DFT results

glauberite Na₂CaS₂O₈; HSE06; theoretical band gap 7.61 eV
ZrYBa₂O₆ [Fm3̄m]; HSE06; theoretical band gap 0.00 eV
Na4MoO5 [I4]; HSE06; theoretical band gap 4.41 eV
Cu₃SrBa₂O₆ [P4/mmm]; HSE06; theoretical band gap 0.00 eV
Cs₂HfB₂O₆ [R3̄m]; HSE06; theoretical band gap 5.71 eV
Au₆RbCs₃S₅ [P31m]; HSE06; theoretical band gap 3.08 eV
RbOCN [Ima2]; r²SCAN; theoretical band gap 5.22 eV
Mg5Ir6Sn [Cmmm]; r²SCAN; theoretical band gap 0.00 eV
PtTlLiO₄ [Imma]; HSE06; theoretical band gap 2.52 eV
NpAc₃K₃O₈ [R3̄m]; r²SCAN; theoretical band gap 1.30 eV
Y2AgBiO6 [R3]; HSE06; theoretical band gap 2.08 eV
Gd₂PbO₂ [I4/mmm]; HSE06; theoretical band gap 0.00 eV
SnScAgTe₃ [Cmcm]; HSE06; theoretical band gap 0.47 eV
Mg₂BaSi₂O₇ [C2/c]; HSE06; theoretical band gap 6.47 eV
V₉Se₈ [P1]; HSE06; theoretical band gap 0.80 eV
Ga₂S₃ [R3̄m]; HSE06; theoretical band gap 1.01 eV; vs measured: Ga2S3 (Cc): band gap 3.2 eV
PuCsF₅ [C2/c]; HSE06; theoretical band gap 3.75 eV
Gd₂SCl₄ [C2/c]; HSE06; theoretical band gap 4.67 eV
TlBa₂Cu₂CmO₇ [Pmm2]; HSE06; theoretical band gap 2.17 eV
PaY₂Cs₃Se₆ [C2/m]; HSE06; theoretical band gap 0.00 eV
ZnAuMg₂ [Cmcm]; r²SCAN; theoretical band gap 0.00 eV
FrSb [P2₁2₁2₁]; r2SCAN+rVV10; theoretical band gap 0.60 eV
Pu₃LiBr₈ [R3̄m]; HSE06; theoretical band gap 0.00 eV
Ag₂NaBr₃ [I4/mmm]; HSE06; theoretical band gap 2.44 eV
Tm2Te5 [Cmcm]; HSE06 (remark: 4f levels left out); theoretical band gap 0.00 eV
CaMn2O4 [I41/a]; HSE06; theoretical band gap 3.47 eV
Mo₂AgLaO₈ [I4̄]; HSE06; theoretical band gap 4.01 eV
K₅O₂Cl₂ [C2/m]; HSE06; theoretical band gap 0.00 eV
MoNpBa₂O₆ [I4/m]; HSE06; theoretical band gap 1.39 eV
La2InSb [Cmcm]; r2SCAN+rVV10; theoretical band gap 0.00 eV
Y₅AsSe₄ [Immm]; HSE06; theoretical band gap 0.00 eV
Pb₂YbP₂ [R3̄m]; HSE06; theoretical band gap 0.00 eV